Calculated properties

Sc3IrC4 (space group Immm)
functional: DFT-r2SCAN
occupation n_3d per Sc atom: 1.8
DOS-weighted average of E − E$_{F}$ over occupied Sc 3d states: -3.31 eV
occupation n_5d per Ir atom: 7.7
DOS-weighted average of E − E$_{F}$ over occupied Ir 5d states: -3.78 eV
occupation n_2p per C atom: 3.3
DOS-weighted average of E − E$_{F}$ over occupied C 2p states: -4.78 eV

CuAgAu$_{2}$ (space group No. 123)
functional: DFT-r2SCAN
unscreened Drude plasma frequency ħω_p: 8.48 eV
lowest principal unscreened plasma frequency: 7.68 eV
Q$_{LSP}$ (−ε′/ε″) at 633 nm: 2.5
percentage of solar radiation absorbed by an opaque slab: 20 %
visible light transmittance of a 10 nm film: 50 %
width of the energy range where the principal components of Re ε differ in sign: 0.00 eV